Calculated properties

At the DFT (r2SCAN) level, the (001) surface of K3AsTeS3 (Pnma) shows a surface energy of 0.23 J m⁻².
At the DFT (r2SCAN) level, a (0 0 1)-oriented HfZn$_{3}$ surface (I4/mmm) shows a surface energy of 1.59 J m⁻².
According to DFT (r2SCAN), a (0 1 0)-oriented Nb$_{2}$ReCoB$_{3}$ surface (Cmcm) has a surface energy of 3.29 J m⁻².
According to DFT (r2SCAN), a (1 0 0)-oriented Zn$_{2}$Co$_{3}$MoS$_{8}$ surface (P-43m) (no spin) (remark: may be polar) has a surface energy of 0.93 J m⁻².
According to r2SCAN+D4, a (10-11)-oriented LiCdBi surface (P6$_{3}$mc) (remark: perhaps lowered by a distortion) has a surface energy of 0.40 J m⁻².
According to DFT (r2SCAN), the (0001) surface of NiMnAl2O6 (R3) has a surface energy of 1.77 J m⁻².
According to DFT (r2SCAN), a (11-26)-oriented Hf$_{3}$O surface (R-3c) has a surface energy of 2.24 J m⁻².
According to DFT (r2SCAN), a (1 1 0)-oriented LiTa$_{3}$N$_{4}$ surface (Pnnm) has a surface energy of 2.34 J m⁻².
According to DFT (r2SCAN), a (1 0 -2)-oriented Rb$_{3}$K$_{11}$(Se$_{3}$)(PO$_{4}$)$_{4}$ surface (P1) has a surface energy of 0.27 J m⁻².
According to DFT (r2SCAN), the (1-10) surface of CoPd7S2 (P1) has a surface energy of 1.18 J m⁻².
At the r2SCAN+U level, a (1 1 0)-oriented ZnMn$_{2}$(PO$_{4}$)$_{2}$·H$_{2}$O surface (P2$_{1}$/c) shows a surface energy of 0.55 J m⁻².
According to DFT (r2SCAN), the (10-1) surface of NaAl(SeO4)2 (C2/m) has a surface energy of 0.45 J m⁻².